| Formula | Case | Method | Remark | Harmonic ΔG_ads at 200 °C, 10 Pa [eV] | Harmonic ΔG_ads at 300 °C, 10 Pa [eV] | Harmonic ΔG_ads at 400 °C, 10 Pa [eV] |
|---|---|---|---|---|---|---|
| NO adsorbed on the Al-terminated Al₃Ta(110) surface | - | r2SCAN+rVV10//rev-vdW-DF2 | the same calculation in rev-vdW-DF2 missed its lab check on binding energies | -1.25 | -0.99 | -0.73 |
| CH3OH adsorbed on Si-terminated C54-TiSi2(111) | - | rev-vdW-DF2 | this method missed its lab check on binding energies | 0.73 | 0.97 | 1.20 |
| Mo(110) with adsorbed SiCl₄ | - | optB88-vdW//rev-vdW-DF2 | the same calculation in rev-vdW-DF2 missed its lab check on binding energies | 0.48 | 0.71 | 0.94 |
| Rh(111) with adsorbed CH₃ | - | rev-vdW-DF2 | this method missed its lab check on binding energies | -0.94 | -0.69 | -0.45 |
| AlH2(iPr-amd) adsorbed on Al-terminated θ-CuAl2(001) | iPr-amd: N,N'-diisopropylacetamidinate | r2SCAN+rVV10//rev-vdW-DF2 | the same calculation in rev-vdW-DF2 missed its lab check on binding energies | -0.51 | -0.15 | 0.20 |
| F atom adsorbed on the Si-terminated (112) surface of tetragonal MoSi₂ | - | r2SCAN+rVV10//rev-vdW-DF2 | the same calculation in rev-vdW-DF2 missed its lab check on binding energies | -4.53 | -4.32 | -4.11 |
| H₂* on Hf/N-terminated HfN(100) | - | rev-vdW-DF2 | this method missed its lab check on binding energies; the program warned about an electronic state | 0.72 | 0.89 | 1.06 |
| HiPr-amd adsorbed on Ni-terminated δ-Ni2Si(100) (axes b < a < c) | HiPr-amd: N,N'-diisopropylacetamidine | optB88-vdW//rev-vdW-DF2 | the same calculation in rev-vdW-DF2 missed its lab check on binding energies | -0.50 | -0.18 | 0.13 |
| ScCl₃* on Al/Sc-terminated Al₃Sc(111) | - | r2SCAN+rVV10//rev-vdW-DF2 | the same calculation in rev-vdW-DF2 missed its lab check on binding energies | -1.75 | -1.48 | -1.22 |
| Ru(0001) with adsorbed CH₃CH₂I | - | r2SCAN+rVV10//rev-vdW-DF2 | the same calculation in rev-vdW-DF2 missed its lab check on binding energies | -0.43 | -0.19 | 0.05 |
| Co(EtCp)2 adsorbed on Al/Co-terminated CoAl(110) | - | r2SCAN+rVV10//rev-vdW-DF2 | the same calculation in rev-vdW-DF2 missed its lab check on binding energies; the slab's lower magnetic state isn't used | -0.29 | 0.03 | 0.34 |
| NH₃* on Co/Si-terminated CoSi(100) | - | rev-vdW-DF2 | this method missed its lab check on binding energies | -0.04 | 0.18 | 0.41 |
| HCN* on Al/Ir-terminated IrAl(110) | - | optB88-vdW//rev-vdW-DF2 | the same calculation in rev-vdW-DF2 missed its lab check on binding energies | 0.15 | 0.40 | 0.65 |
| HCHO adsorbed on Si-terminated ZrSi2(021) (axes c < a < b) | - | RPBE//rev-vdW-DF2 | the same calculation in rev-vdW-DF2 missed its lab check on binding energies | 0.05 | 0.31 | 0.56 |
| Al(N(CH3)2)3 adsorbed on Al-terminated γ-TiAl(110) | - | RPBE//rev-vdW-DF2 | the same calculation in rev-vdW-DF2 missed its lab check on binding energies | 0.53 | 0.85 | 1.17 |
| SiH3OC(CH3)(CHC(CH3)(O)) adsorbed on Co/Si-terminated CoSi2(110) | - | optB88-vdW//rev-vdW-DF2 | the same calculation in rev-vdW-DF2 missed its lab check on binding energies; a lower, chelated state may have been missed; some starts fell apart, so it may be short-lived | -0.45 | -0.14 | 0.17 |
| AlH₂(Me-amd)* on Ir(111) | Me-amd: N,N'-dimethylacetamidinate | r2SCAN+rVV10//rev-vdW-DF2 | the same calculation in rev-vdW-DF2 missed its lab check on binding energies; a bond is so stretched that an adsorbate may be little more than its pieces | -3.42 | -3.15 | -2.88 |
| atomic Br adsorbed on N-terminated ε-TaN(10-11) | - | RPBE//rev-vdW-DF2 | the same calculation in rev-vdW-DF2 missed its lab check on binding energies | -2.76 | -2.56 | -2.36 |
| SiClI3 adsorbed on Si-terminated TiSi(210) (axes b < c < a) | - | RPBE//rev-vdW-DF2 | the same calculation in rev-vdW-DF2 missed its lab check on binding energies; an adsorbate has partly split; some starts fell apart, so it may be short-lived | 0.49 | 0.74 | 1.00 |
| Si(CH3)3(OC(CF3)(CHC(CF3)(O))) adsorbed on Cu(111) | - | optB88-vdW//rev-vdW-DF2 | the same calculation in rev-vdW-DF2 missed its lab check on binding energies | 0.51 | 0.83 | 1.14 |
| Ni(111) with adsorbed CH₃I | - | r2SCAN+rVV10//rev-vdW-DF2 | the same calculation in rev-vdW-DF2 missed its lab check on binding energies | 0.06 | 0.27 | 0.49 |
| W(110) with adsorbed AlBr | - | rev-vdW-DF2 | this method missed its lab check on binding energies | -1.65 | -1.41 | -1.17 |
| NiCp(NO) adsorbed on Si-terminated NiSi2(111) | - | optB88-vdW//rev-vdW-DF2 | the same calculation in rev-vdW-DF2 missed its lab check on binding energies | -0.40 | -0.13 | 0.14 |
| Co(0001) with adsorbed CO | - | rev-vdW-DF2 | this method missed its lab check on binding energies | -0.66 | -0.43 | -0.20 |
| CO adsorbed on Ni/Si-terminated NiSi(010) (axes b < a < c) | - | optB88-vdW//rev-vdW-DF2 | the same calculation in rev-vdW-DF2 missed its lab check on binding energies | -0.07 | 0.16 | 0.38 |
| Pt(111) with adsorbed cyclo-C(CH₃)CH₂CH₂CH₂CH | - | r2SCAN+rVV10//rev-vdW-DF2 | the same calculation in rev-vdW-DF2 missed its lab check on binding energies | -0.55 | -0.26 | 0.03 |
| RhCl₃ adsorbed at the Si-terminated (011) face of MnP-structured RhSi, with axes b < a < c | - | r2SCAN+rVV10//rev-vdW-DF2 | the same calculation in rev-vdW-DF2 missed its lab check on binding energies; some starts fell apart, so it may be short-lived | -3.53 | -3.24 | -2.96 |
| SiI₄ adsorbed on the Si-terminated Mo₅Si₃(110) surface | - | rev-vdW-DF2 | this method missed its lab check on binding energies | -1.35 | -1.08 | -0.81 |
| HCl* on Si/Ti-terminated Ti₅Si₃(0001) | - | r2SCAN+rVV10//rev-vdW-DF2 | the same calculation in rev-vdW-DF2 missed its lab check on binding energies; run without spin, with rev-vdW-DF2's change with spin added; the program warned about an electronic state | 0.48 | 0.68 | 0.88 |
| CH3 adsorbed on Si-terminated tetragonal WSi2(112) | - | optB88-vdW//rev-vdW-DF2 | the same calculation in rev-vdW-DF2 missed its lab check on binding energies | -1.63 | -1.40 | -1.17 |
| SiBr₃I adsorbed on the Si-terminated TaSi₂(101̄2) surface | - | optB88-vdW//rev-vdW-DF2 | the same calculation in rev-vdW-DF2 missed its lab check on binding energies | 0.69 | 0.95 | 1.21 |
| CH2NH adsorbed on Al/Rh-terminated RhAl(110) | - | optB88-vdW//rev-vdW-DF2 | the same calculation in rev-vdW-DF2 missed its lab check on binding energies | 0.01 | 0.28 | 0.55 |